1. K3AuI2 (Immm): r2SCAN+rVV10 electric field gradient (EFG) V_zz at iodine nuclei 1.19 ×10²¹ V/m², EFG asymmetry parameter η at the I site 0.65, absolute value of the nuclear quadrupole coupling constant of iodine 19.7 MHz, highest-frequency I NQR line 5.53 MHz
2. AgPdMoO5 (#15): DFT-r2SCAN electric field gradient (EFG) V_zz at silver nuclei -8.69 ×10²¹ V/m², EFG asymmetry parameter η at the Ag site 0.03, electric field gradient (EFG) V_zz at molybdenum nuclei 1.80 ×10²¹ V/m², EFG asymmetry parameter η at the Mo site 0.96, absolute value of the nuclear quadrupole coupling constant of molybdenum 0.958 MHz, highest-frequency Mo NQR line 0.255 MHz
3. RbZnPS4 (#11): r2SCAN+rVV10 electric field gradient (EFG) V_zz at rubidium nuclei 1.29 ×10²¹ V/m², EFG asymmetry parameter η at the Rb site 0.61, absolute value of the nuclear quadrupole coupling constant of rubidium 4.17 MHz, highest-frequency Rb NQR line 2.21 MHz, electric field gradient (EFG) V_zz at zinc nuclei -4.98 ×10²¹ V/m², EFG asymmetry parameter η at the Zn site 0.54
4. Ag2CuF6 (#14): r2SCAN+U electric field gradient (EFG) V_zz at silver nuclei -15.4 ×10²¹ V/m², EFG asymmetry parameter η at the Ag site 0.09, electric field gradient (EFG) V_zz at copper nuclei -20.3 ×10²¹ V/m², EFG asymmetry parameter η at the Cu site 0.04, absolute value of the nuclear quadrupole coupling constant of copper 108 MHz, highest-frequency Cu NQR line 54.1 MHz
5. Ag2Au5Zn5 (C2/m): DFT-r2SCAN electric field gradient (EFG) V_zz at silver nuclei 4.73 ×10²¹ V/m², EFG asymmetry parameter η at the Ag site 0.24
6. NiCoS4 (P2/m): r2SCAN+rVV10 electric field gradient (EFG) V_zz at nickel nuclei 1.50 ×10²¹ V/m², EFG asymmetry parameter η at the Ni site 0.29, absolute value of the nuclear quadrupole coupling constant of nickel 5.86 MHz, highest-frequency Ni NQR line 2.97 MHz, electric field gradient (EFG) V_zz at cobalt nuclei 2.71 ×10²¹ V/m², EFG asymmetry parameter η at the Co site 0.13
7. MgNi3Sn3 (R-3): DFT-r2SCAN electric field gradient (EFG) V_zz at magnesium nuclei 2.64 ×10²¹ V/m², EFG asymmetry parameter η at the Mg site 0.00, absolute value of the nuclear quadrupole coupling constant of magnesium 12.7 MHz, highest-frequency Mg NQR line 3.81 MHz, electric field gradient (EFG) V_zz at nickel nuclei 2.45 ×10²¹ V/m², EFG asymmetry parameter η at the Ni site 0.66
8. SrCa3Pd2 (#12): r2SCAN+rVV10 electric field gradient (EFG) V_zz at strontium nuclei -2.79 ×10²¹ V/m², EFG asymmetry parameter η at the Sr site 0.13, absolute value of the nuclear quadrupole coupling constant of strontium 20.6 MHz, highest-frequency Sr NQR line 3.43 MHz
9. LaPO (#63): DFT-r2SCAN electric field gradient (EFG) V_zz at oxygen nuclei 0.81 ×10²¹ V/m², EFG asymmetry parameter η at the O site 0.25, absolute value of the nuclear quadrupole coupling constant of oxygen 0.502 MHz, highest-frequency O NQR line 0.149 MHz
10. K4TlPu3O12 (I4/m): r2SCAN+U electric field gradient (EFG) V_zz at potassium nuclei 2.20 ×10²¹ V/m², EFG asymmetry parameter η at the K site 0.55, absolute value of the nuclear quadrupole coupling constant of potassium 3.21 MHz, highest-frequency K NQR line 1.68 MHz, electric field gradient (EFG) V_zz at thallium nuclei -2.78 ×10²¹ V/m², EFG asymmetry parameter η at the Tl site 0.00
11. C6H2F4 (P21/c): r2SCAN+rVV10 electric field gradient (EFG) V_zz at hydrogen nuclei 2.86 ×10²¹ V/m², EFG asymmetry parameter η at the H site 0.07, absolute value of the nuclear quadrupole coupling constant of hydrogen 0.198 MHz, highest-frequency H NQR line 0.152 MHz
12. FrRbNaSb (#164): r2SCAN+rVV10 electric field gradient (EFG) V_zz at francium nuclei -1.26 ×10²¹ V/m², EFG asymmetry parameter η at the Fr site 0.00, electric field gradient (EFG) V_zz at rubidium nuclei -1.40 ×10²¹ V/m², EFG asymmetry parameter η at the Rb site 0.00, absolute value of the nuclear quadrupole coupling constant of rubidium 4.53 MHz, highest-frequency Rb NQR line 2.27 MHz
13. CaPu2I6 (#12): r2SCAN+rVV10 electric field gradient (EFG) V_zz at calcium nuclei 0.15 ×10²¹ V/m², EFG asymmetry parameter η at the Ca site 0.71, absolute value of the nuclear quadrupole coupling constant of calcium 0.145 MHz, highest-frequency Ca NQR line 0.029 MHz
14. TlIn5S6 (#11): r2SCAN+rVV10 electric field gradient (EFG) V_zz at thallium nuclei 6.22 ×10²¹ V/m², EFG asymmetry parameter η at the Tl site 0.27
15. CuSbAs2 (#122): r2SCAN+rVV10 electric field gradient (EFG) V_zz at copper nuclei 0.09 ×10²¹ V/m², EFG asymmetry parameter η at the Cu site 0.00, absolute value of the nuclear quadrupole coupling constant of copper 0.488 MHz, highest-frequency Cu NQR line 0.244 MHz, electric field gradient (EFG) V_zz at antimony nuclei -0.55 ×10²¹ V/m², EFG asymmetry parameter η at the Sb site 0.00
16. Fe15Si (#221): DFT-r2SCAN electric field gradient (EFG) V_zz at silicon nuclei 0.00 ×10²¹ V/m²